Task: estimate the r2SCAN result for PdGaSn (space group F-43m).
Answer: density of states within about 0.2 eV of the Fermi level 0.329 states/eV per atom and mean Fermi velocity 10.86 10⁵ m/s

Task: estimate the r²SCAN+SOC result for ordered Hf0.5Ti1.5MoPt (space group I4mm) (ε_biax = -1.2% in the (110) plane).
Answer: density of states within about 0.2 eV of the Fermi level 0.643 states/eV per atom

Q: What does AM05 give for YHfAu2Ge2 (space group P-3m1)?
A: The density of states within about 0.2 eV of the Fermi level is 0.534 states/eV per atom.

Q: What does vdW-DF-C09 give for MoIr (space group Amm2)?
A: The density of states within about 0.2 eV of the Fermi level is 0.758 states/eV per atom.

Task: estimate the OFR2 result for VIr2Zn (space group P4/mmm).
Answer: density of states within about 0.2 eV of the Fermi level 0.751 states/eV per atom and mean Fermi velocity 4.915 10⁵ m/s

Task: estimate the r2SCAN result for SrCa2Zn (space group P4/mmm).
Answer: density of states within about 0.2 eV of the Fermi level 0.936 states/eV per atom, mean Fermi velocity 3.846 10⁵ m/s, Drude plasma energy (mean over directions) 3.906 eV, Drude plasma energy (in the basal plane) 3.846 eV, Drude plasma energy (along c) 4.022 eV and resistivity times mean free path, ρλ (mean over directions) 17.87 10⁻¹⁶ Ω m²

Task: estimate the PBEsol result for AlScGa (space group P63/mmc).
Answer: density of states within about 0.2 eV of the Fermi level 0.697 states/eV per atom

Q: What does LDA give for η-AuSn4 (space group Ccce) (under biaxial strain of +1.6% in the (001) plane, other dimensions fixed)?
A: The density of states within about 0.2 eV of the Fermi level is 0.485 states/eV per atom.

Q: What does HSEsol+SOC give for CoPtSi4 (space group R-3m)?
A: The density of states within about 0.2 eV of the Fermi level is 0.146 states/eV per atom.

Task: estimate the HSE06 result for CuAu5 (space group Cmmm).
Answer: density of states within about 0.2 eV of the Fermi level 0.218 states/eV per atom

Q: What does PBEsol give for HfTi2AlB (space group P4/mmm)?
A: The density of states within about 0.2 eV of the Fermi level is 0.579 states/eV per atom.

Task: estimate the r2SCAN result for Mo3Cu (space group Pm-3n) (at the lattice parameters of Mo3Al) (remark: doubtful: the average over energy may be far from the value at the Fermi level itself, and can even change the other way).
Answer: density of states within about 0.2 eV of the Fermi level 0.761 states/eV per atom

Q: What does PBEsol give for W3Te (space group Pm-3n)?
A: The density of states within about 0.2 eV of the Fermi level is 0.652 states/eV per atom, the shear modulus (Hill average) is 75.35 GPa, the Young's modulus (Hill average) is 205.2 GPa, the elastic constant C11 is 396.5 GPa, the elastic constant C12 is 171.7 GPa and the elastic constant C44 is 57.34 GPa.

Q: What does HSE06 give for ZrMoSe3Te (space group P3m1) (+1.5% shear deformation between [1-100] and [0001])?
A: The density of states within about 0.2 eV of the Fermi level is 0.234 states/eV per atom.

Q: What does WC give for Lu3TlC (space group Pm-3m)?
A: The density of states within about 0.2 eV of the Fermi level is 0.116 states/eV per atom.

Task: estimate the PBEsol result for Hf2Mo2C3N (space group Pmmm).
Answer: density of states within about 0.2 eV of the Fermi level 0.474 states/eV per atom, shear modulus (Hill average) 162.7 GPa, Young's modulus (Hill average) 406.6 GPa, Poisson's ratio (Hill average) 0.250, longitudinal speed of sound in a polycrystal 6.599 km/s and transverse speed of sound in a polycrystal 3.811 km/s

Task: estimate the r2SCAN result for Y3PdAg2 (space group P4/mmm) (at 0.5 GPa).
Answer: density of states within about 0.2 eV of the Fermi level 0.670 states/eV per atom

Task: estimate the LDA result for Mg2CoZn2Hg (space group C2/m).
Answer: density of states within about 0.2 eV of the Fermi level 0.516 states/eV per atom

Q: What does r2SCAN give for Fe3PdO (space group Pm-3m)?
A: The density of states within about 0.2 eV of the Fermi level is 0.791 states/eV per atom, the spin polarisation near the Fermi level is -62.71 % and the largest spin moment on one atom is 2.867 μB.

Q: What does AM05 give for L21 NbRu2Al?
A: The density of states within about 0.2 eV of the Fermi level is 0.085 states/eV per atom.

Task: estimate the LDA result for LaZnAl2Si (space group I4mm).
Answer: density of states within about 0.2 eV of the Fermi level 0.496 states/eV per atom

Q: What does PBEsol give for RuPt5 (space group C2/m)?
A: The density of states within about 0.2 eV of the Fermi level is 1.413 states/eV per atom, the shear modulus (Hill average) is 105.3 GPa, the Young's modulus (Hill average) is 282.6 GPa, the Poisson's ratio (Hill average) is 0.342, the longitudinal speed of sound in a polycrystal is 4.655 km/s and the transverse speed of sound in a polycrystal is 2.283 km/s.

Q: What does PBEsol give for PtCu3 (space group Pm-3m) (ε_biax = -1.2% in the (001) plane)?
A: The density of states within about 0.2 eV of the Fermi level is 0.465 states/eV per atom, the energy relative to the unstrained cell is 2.012 meV/atom and the mean in-plane stress, positive in tension is -2.293 GPa.

Q: What does OFR2 give for CaMgAu2Sn (space group I-4m2) (on the lattice of SrMgAu2Sn)?
A: The density of states within about 0.2 eV of the Fermi level is 0.519 states/eV per atom.